HSE06 predicts that trigonal Pb2Hg3ZnS6 (P3m1) has a volume of 27.9 Å³/atom. r²SCAN+SOC predicts that monoclinic CaMgAg2Au3 (C2) has a volume of 19.4 Å³/atom. SevenNet-l3i5 (machine-learned potential) gives tetragonal Pt2NiSn (P4/mmm) a bulk modulus of 181 GPa. PET-MAD-S 1.6 (machine-learned potential) predicts that monoclinic Ir3Pd5 (C2/c) has a formation energy of 0.14 eV/atom.